First-principles data

When a surface Ta atom (bonded to 10 Ta, and to B and Cl of the adsorbate; 0.1 Å above the adsorbate-free surface's top heavy atom; one of 2 alike) beside the adsorbed product of the step BCl3 → BCl2* + Cl* on bare Ta(110) (coverage 0.81 per nm²) is calculated with RPBE ΔSCF on r2SCAN+rVV10 geometries (remark: its lab check passed, but had no case like this; the product may have lower forms), the binding energy of the Ta 4f7/2 photoemission line (zero at the Fermi level, calibrated using one measured line) is 22.10 eV and the Ta 4f7/2 binding energy shift relative to the substrate peak is 0.53 eV.